Computed values

Formula  Symmetry  System  Theory  Remark  Result
CrPt4Ni3  I4/mmm  -3.6% uniaxial strain along [001], other dimensions held  DFT (LDA)  -  magnetic moment 0.1 μB/atom
Mn2Ge  P63/mmc  ferromagnetic (11-20) planes stacked antiferromagnetically  DFT-PBEsol  -  computed band gap 0.0 eV
Ge3Si4C3  Cm  under 16 GPa pressure  GFN1-xTB (tight binding)  doubtful: the k-mesh, or the interpolation on it, may be too coarse  density of states N(E) averaged over approximately EF ± 0.2 eV 0.159 states/eV per atom
ScAu6Zn  C2/m  chemically ordered, C2/m  MACE-MPA-0 (machine-learned potential)  -  bulk modulus K 116 GPa
ScNi4Zn  F-43m  -  DFT (r2SCAN)  -  mean atomic volume 12 Å3/atom
Ga2AlPAs2  Imm2  (010) in-plane biaxial strain of -1%  DFT (LDA)  -  E_strained − E_unstrained 2.287 meV per atom; direction-averaged in-plane stress σip (positive for tension) -1.704 GPa
Cu2CdSiSe2Te2  Fmm2  (100) in-plane biaxial strain of -1.5%  hybrid DFT (HSE06)  -  computed direct gap Eg,dir 1.212 eV; E_strained − E_unstrained 3.832 meV per atom; direction-averaged in-plane stress σip (positive for tension) -1.583 GPa
CaAg2PbSSe3  P1  under 1 GPa pressure  DFT (r2SCAN)  -  density of states N(E) averaged over approximately EF ± 0.2 eV 0.455 states/eV per atom